[r2SCAN+rVV10] SiF4 on the hydroxylated (0001) surface of hexagonal La2O3 carrying 10.0 OH groups per nm², non-dissociative adsorption, θ = 0.83 nm⁻² (remark: one of several forms of this termination; the surface is metastable, as it has a lower form; a bond of the surface opens): shortest bond from adsorbate F to surface La = 2.65 Å, shortest bond from adsorbate Si to surface O = 1.63 Å, shortest hydrogen bond (O-H···F, from the surface's H to the acceptor) = 2.20 Å, largest change in Si-F bond length on adsorption = 0.191 Å